## AsGa4In4P7 (space group No. 1), V_P⁰ (site 3 of 7), periodic cell with 32 atoms
HSE06 results
calculated maximum gap around the Fermi energy: 0.880 eV
calculated highest occupied to lowest unoccupied eigenvalue gap: 0.000 eV

## Ge3P4 (space group No. 215), V_P⁰, supercell of 28 atoms, under germanium-rich conditions
r²SCAN results
defect formation energy: 1.85 eV

## BeCdSeTe (space group No. 156)
evGW@r2SCAN results
calculated electronic band gap: 2.68 eV

## FeINaO6 (space group No. 149), (11-20) facet, 5.0 Å thick
PBEsol results
largest local magnetic moment (spin contribution): 2.593 Bohr magnetons

## BaAg3In4 (space group P4/mmm), Al substituting for In, 6.25% Al
r²SCAN results
DOS within ~0.4 eV of E_F: 0.427 states/eV per atom

## ScTl5S4 (space group C2/m)
TASK results
electron effective mass: 0.42 m₀

## Co3Ga2Zn (space group No. 123)
PBEsol results
DOS within ~0.4 eV of E_F: 0.602 states/eV per atom

## AlCu2GaS2Se2 (space group No. 5), Cl_S, dopant: Cl, 12.5%
r²SCAN results
unit cell dimension a: 7.730 Å
b-axis lattice constant: 10.92 Å
cell parameter along the c axis: 5.491 Å
average nearest-neighbor distance at the 4-coordinate dopant site: 2.635 Å
volume change per atom: 2.196 %

## W2S3Se (space group P21/m), sheet, 1 layer
rev-vdW-DF2 results
nearest-neighbor distance averaged over all atoms: 2.434 Å
thickness t measured between outermost atomic centres: 3.312 Å
unit cell dimension a: 3.201 Å
b-axis lattice constant: 5.538 Å

## Cu2LaO4Y (space group No. 164), (11-20) facet, 9.2 Å thick
HISS+SOC results
conduction band minimum below the vacuum level: 1.15 eV

## BNbW (space group No. 63), (100) facet, 4.9 Å thick
PBEsol results
surface formation energy: 4.24 J/m^2

## B2HfNi2 (space group No. 139), (100) facet, 5.1 Å thick
HSE06 results
work function Φ: 4.25 eV

## B3CsH3 (space group No. 225), Si_B, substituted fraction x = 1/24
RS-DDH results
calculated maximum gap around the Fermi energy: 4.361 eV
total spin moment per cell: 1 Bohr magnetons
largest local magnetic moment (spin contribution): 0.076 Bohr magnetons

## Ni2TeY2 (space group No. 187), (11-20) facet, 8.0 Å thick
r²SCAN results
work function Φ: 3.66 eV

## GaIn2Sr4 (space group No. 166), (10-11) facet, 4.8 Å thick
r²SCAN results
work function Φ: 2.37 eV

## Ag3Al4Ba2Sn (space group No. 115), V_Ba⁰, 30-atom host supercell, chemical potentials taken from the elemental phases
r²SCAN results
remark: doubtful
defect formation energy: 3.25 eV

## Hf3InN2 (space group No. 194)
PBEsol results
DOS within ~0.4 eV of E_F: 0.445 states/eV per atom

## Ir3O8Ti (space group No. 148)
optB88-vdW results
DOS within ~0.4 eV of E_F: 0.462 states/eV per atom

## C2GaSnZr4 (space group No. 187), (11-20) facet, 5.0 Å thick
HSE12s results
remark: doubtful: it includes the strain energy of another functional's geometry
surface formation energy: 2.16 J/m^2

## RbScTe2 (space group No. 160), Se_Te (site 2 of 2), substituted fraction x = 1/14
Hartree-Fock results
calculated maximum gap around the Fermi energy: 7.621 eV
calculated highest occupied to lowest unoccupied eigenvalue gap: 7.621 eV

## Rb4SeTe (space group R-3m), (11-20) surface, 5.8 Å film
HSE06 results
ionization potential: 3.69 eV

## Nb3Ti3Zr (space group No. 11), (001) facet, 14.6 Å thick
PBEsol results
DOS within ~0.2 eV of E_F: 1.516 states/eV per atom

## Ag3AlZn3 (space group No. 176)
PBEsol results
DOS within ~0.4 eV of E_F: 0.234 states/eV per atom

## Hf4O4Ti3Zr (space group No. 8)
MACE-MPA-0 (machine-learned potential) results
bulk modulus: 175 GPa

## AlMo6 (space group No. 12)
PBEsol results
mean atomic volume: 15.2 A^3/atom

## KNaRbSb (space group No. 216)
PBEsol results
formation energy per atom: -0.40 eV per atom

## SiTe3Y (space group No. 162), nanosheet, 3 layers thick
LDA+SOC results
conduction band minimum below the vacuum level: 4.97 eV

## monoclinic indium vanadate (space group No. 12), C_O (site 4 of 5), substituted fraction x = 1/16
PBEsol results
calculated maximum gap around the Fermi energy: 0.955 eV
calculated highest occupied to lowest unoccupied eigenvalue gap: 0.955 eV

## La4PtS2Se (space group No. 10), I_Se, substituted fraction x = 1/4
LDA results
DOS within ~0.4 eV of E_F: 0.685 states/eV per atom

## AgMo7 (space group No. 123), V_Mo⁰ (site 2 of 3), supercell of 32 atoms, under molybdenum-rich conditions
PBEsol results
defect formation energy: 3.07 eV

## Hf2NPtV (space group No. 123), Hf_V⁰, periodic cell with 30 atoms
TM results
DOS within ~0.4 eV of E_F: 0.592 states/eV per atom
spin polarization around the Fermi energy: -20.28 %
total spin moment per cell: 4.103 Bohr magnetons
largest local magnetic moment (spin contribution): 0.929 Bohr magnetons

## CrO4Ru (space group No. 65), (100) facet, 12.6 Å thick
r2SCAN+rVV10 results
remark: doubtful
DOS within ~0.2 eV of E_F: 0.316 states/eV per atom
spin polarization around the Fermi energy: 64.07 %
largest local magnetic moment (spin contribution): 2.171 Bohr magnetons